When LaAu2Cd2 intermetallic (#139) is calculated with SOGGA, the formation energy is -0.50 eV per atom.

When HfTiWCu (Imm2) is calculated with r²SCAN+rVV10+SOC, the calculated band gap is 0.00 eV.